Simulation summary

[r²SCAN] orthorhombic Dy1 Fe11 Ti1 (space group Imm2, no. 44): formation energy = 0.0 eV/atom
[r²SCAN] orthorhombic Ge1 Hg2 O4 (space group Fddd, no. 70): formation energy = -1.0 eV/atom
[r²SCAN] orthorhombic lithium orthozirconate (space group Cmcm, no. 63): formation energy = -2.6 eV/atom [expt.: Li4ZrO4 (phase not stated): formation enthalpy = -567 kcal/mol (single crystal, 298 K)]
[r²SCAN] hexagonal Mg2 O8 Ti3 (space group P63mc, no. 186): formation energy = -3.2 eV/atom